Calculated properties

formula, space group, case, method, result
C13H9NSe, P212121, under 2 GPa, rVV10, calculated band gap 2.11 eV
ZrSnS4, Imm2, on the lattice of ZrSnSe4, HSE06 hybrid DFT, calculated band gap 2.07 eV
Zr-Mn-Sn compound Zr6MnSn2, P-62m, -, PET-OMat-S (machine-learned potential), bulk modulus 103 GPa
Li3Hg2In3Se8, P-4, -, TASK, electron effective mass m* 0.24 m₀